We ran r2SCAN on CrRh8 in I4/mmm, no. 139 and found that its cell length a is 8.021 Å and its c lattice constant is 3.766 Å. We ran HSE06 on Pb substituting for Bi (site 2 of 3) in BaSrMg2Bi4 in I4mm (1 in 20) (remark: doubtful: the moment doesn't fit the electron count, so bands are partly filled on this k-mesh) and found that its calculated energy gap between occupied and unoccupied states is 0.000 eV, its cell spin magnetic moment is 0.500 Bohr magnetons and its max. atomic spin moment ms is 0.032 Bohr magnetons. When the (110) surface of Pt3Au in Pmmm (11.4 Å film) is calculated with r2SCAN+SOC, the N(E) within ~0.2 eV of EF is 1.291 states/eV per atom. We ran AM05 on Y3CuZnAg in I4/mmm (remark: doubtful: it includes the strain energy of another functional's geometry) and found that its Y3CuZn2–Y3CuAg2 mixing energy (P4/mmm endmembers as reference) is 5.890 meV per atom. When the point defect Os(Fe) (next to 8 Al) in Fe4GaAl3 in Pmmm, no. 47 (1 out of 16) is calculated with PET-OMat-S (machine-learned potential), the energy of substitution is -0.07 eV. We ran r2SCAN on the (100) surface of EuGa4 in I4/mmm, no. 139 (4.3 Å slab) and found that its magnetic moment is 1.51 μB/atom. When a two-dimensional structure of TaW2S4Se2 in Cm, no. 8 (2 layers thick) is calculated with rVV10, the cleaving energy is 0.51 J m⁻². We ran r2SCAN on the point defect N(O) (site 6 of 6) in CaLaFeSnO6 in Pc, no. 7 (1 out of 24) (remark: not the ground state) and found that its cell spin magnetic moment is 19 Bohr magnetons and its max. atomic spin moment ms is 4.052 Bohr magnetons. We ran PBEsol on SrCa3Rh in P-1 and found that its calculated bandgap energy is 0.00 eV. We ran BEEF-vdW on Ti6MoCo5 in Immm, no. 71 and found that its magnetic moment is 0.22 μB/atom. We ran r2SCAN on Mg2Zn5FeSe4Te4 in P3m1, no. 156 (intermediate pair) and found that its cell spin magnetic moment is 8 Bohr magnetons and its max. atomic spin moment ms is 3.465 Bohr magnetons. When the point defect Si(Ga) (site 2 of 3) in ScFe6Ga6 in C2/m, no. 12 (1 out of 12) is calculated with PBEsol (remark: doubtful: it relaxed to a cell whose proportions differ from the given one's by over 8%), the energy of substitution is -0.40 eV.